Calculated properties

Q: What does LC-ωPBE-D3(BJ)/SMD//B3LYP-D4 with no outer waters give for the aqueous conversion of [Hf(C4H3O6)(OH)2(H2O)]⁻ (distorted octahedral, singlet, ligand bound by 1 alcohol O and 2 carboxyl O, protonated at alcohol O) to [Hf(C4H3O6)(OH)2(H2O)2]⁻ (pentagonal bipyramidal, singlet, ligand bound by 1 alcohol O and 2 carboxyl O, protonated at alcohol O) (balanced by liquid water; ligand, in any protonation state: L-tartrate) (remark: not checked against measurements)?
A: The standard Gibbs energy change at 25 °C is 16.4 kJ/mol.

Task: estimate the r²SCAN+rVV10 result for free-standing monolayer 2H-WTe2 (remark: such values missed their lab check).
Answer: valence band maximum relative to the vacuum level -4.88 eV

Q: What does PBEsol on r²SCAN geometries give for the prismatic stacking fault on (11-20) in BeO [P63mc] (with a shift of 1/2[1-101]) (remark: not checked against measurements)?
A: The fault energy is 1069 mJ/m².

Task: estimate the r²SCAN with semicore states result for an O atom (bonded to 4 Zn at 1.92 to 1.99 Å) in amorphous In-Zn oxide (In:Zn = 1:1) (defect-free, quenched sample 4) (remark: such values missed their lab check; a learned potential made the glass).
Answer: quadrupole coupling C_Q of ¹⁷O -1.11 MHz

Task: estimate the r2SCAN result for Cᵢ in alpha-quartz silicon(IV) oxide [P3₂21] (charge -2, atom: Si with 3 O at 1.64 to 1.67 Å and 1 C at 1.75 Å, 1.8 Å from the defect).
Answer: Bader charge of Si (ground state) 3.07 e and change in the Bader charge of Si (from the perfect crystal) -0.16 e

Task: estimate the rev-vdW-DF2 result for a parallel bilayer of H-MoTe2 midway between AbA BcB and AbA CaC stacking (-1% in-plane biaxial strain, sites labeled bottom to top, uppercase for anions and lowercase for cations) (remark: not checked against measurements; sensitive to the choice of valence shells).
Answer: energy relative to AbA BcB stacking 21.26 meV per unit cell and interlayer spacing between the facing atomic planes 3.611 Å

Task: estimate the rev-vdW-DF2//r²SCAN+rVV10 result for the reaction O-H* + O-Ta(NMe2)4* → (O)2Ta(NMe2)3* + HNMe2 (later ligand exchange; following O-H* + Ta(NMe2)5 → O-Ta(NMe2)4* + HNMe2; the grafted Ta is bonded to two O of the surface) on a-InGaZnO₄ with 6.9 OH/nm² (1.16 nm² surface cell) (remark: r2SCAN+rVV10 missed its lab check on barriers; a higher saddle may lie on the way; one patch of a glass that a learned potential made).
Answer: activation barrier 0.96 eV, reverse barrier (from the adsorbed products) 0.37 eV and overall barrier (largest rise from any state to a later one, desorption included) 1.45 eV

Task: estimate the r2SCAN result for a Zn atom (bonded to 4 O; to 3 O without the defect; 2.40 Å from the defect) at interstitial H (charge -1; as a hydroxyl; nearest metals Zn at 2.4 Å, Zn at 2.4 Å, Zn at 2.6 Å, Zn at 2.6 Å and Zn at 3.3 Å) in amorphous Ga-Zn-O with Ga:Zn = 1:5 (remark: such values missed their lab check; a learned potential made the glass; it may ionize in a larger cell; metals trap two of the electrons, and in HSE06 such forms are almost never as stable as charge +1; includes a lasting rearrangement of the glass).
Answer: quadrupole coupling C_Q of ⁶⁷Zn 26.1 MHz and field-gradient asymmetry η 0.34

Task: estimate the r2SCAN result for an additional O atom in a-Ti₃₅Si₂₂N₄₃ (energetically preferred site, mean of the cells) (remark: a most stable site has a host atom moved to another place, and a lower one may have been missed; a learned potential made the glass).
Answer: distance from O to the nearest host atom 1.77 Å and coordination number of O 4.3

Task: estimate the LDA result for rutile TiO₂ ((111) film at +3% biaxial strain, space group Cc, the ideal rutile cell's axes a ≤ b) (remark: not checked against measurements; functionals disagree on how polar it is; undoped rutile TiO2 comes out much too soft).
Answer: mean polar displacement of Ti along a 0.016 Å, mean polar displacement of Ti along b 0.016 Å and mean polar displacement of Ti along c 0.021 Å

Q: What does r²SCAN ΔSCF on r²SCAN+rVV10 geometries give for a Cl atom (in Cl2Sn; bonded to Sn) of reacted SnCl4 (split into Cl2Sn (on Ru) and 2 × Cl (on Al and Ru)) on bare RuAl(110) surface (1.00 nm⁻² coverage) (remark: its lab check passed, but had no case like this; other products may be lower; a charge-transfer final state, so the main line may lie higher)?
A: The core-level Cl 2p3/2 binding energy (from the Fermi level, calibrated to one measured line) is 197.99 eV.

Q: What does optB88-vdW//rev-vdW-DF2 give for the elementary step *BN → *B + *N on the Si-terminated tetragonal WSi₂(112) surface (remark: the same calculation in rev-vdW-DF2 missed its lab check; the surface itself rearranges)?
A: The activation barrier from the adsorbed reactant is 1.33 eV.